Computed values

r2SCAN+rVV10 gives the reaction GeH3SiH3(g) → GeH2SiH3* + H* (dissociative adsorption) at facing atoms of two dimer rows (bare Si and bare Si) on bare Si(001) slab with 2×1 surface periodicity (in-plane supercell area of 2.36 nm²) (remark: a state with two lone dangling bonds may have a lower, spin-polarized form) a zero-point correction to the reaction energy from the separated reactants to the product of 0.04 eV.
r2SCAN+rVV10 predicts that the etch step (*N)2Si(OH)2 + H2O(g) + H2O(g) → (*N)Si(OH)3 + *NH + H2O(g) (H2O breaking the Si-N back bond, with a second H2O as the proton's relay; once the site has reacted with 1 H2O) on amorphous Si3N4 with 4.3 NH2 and 4.3 NH per nm² (at the Si that starts bonded to O at 1.65, O at 1.66, N at 1.74 and N at 1.74 Å, whose 1.74 Å bond breaks, 1.16 nm² cell) (remark: its edge-sharing tetrahedra may be unusually reactive; one patch of a glass that a learned potential made; one site of one small amorphous model; the surface is metastable, as it has a lower form) has a ZPE contribution to the overall reaction energy (reactants and products both separated) of 0.11 eV.